First-principles data

Task: estimate the DFT-r2SCAN result for La3Mg4Cu4 in Immm.
Answer: reflectance (450 nm) 60 %, reflectance (550 nm) 66 %, reflectance (633 nm) 68 % and reflectance (650 nm) 67 %

Task: estimate the DFT-r2SCAN result for Y2CuS4 in P21/m, No. 11.
Answer: formation energy -1.71 eV/atom

Q: What does DFT-r2SCAN give for Y5Zn2Al in I4/mcm, No. 140?
A: The log moment slope with log volume is 0.32 and the hydrostatic bulk modulus is 54.8 GPa.

Q: What does DFT-r2SCAN give for NiPt5 in P-62m, No. 189?
A: The permittivity at 633 nm (ε1) is -16 and the permittivity at 633 nm (ε2) is 21.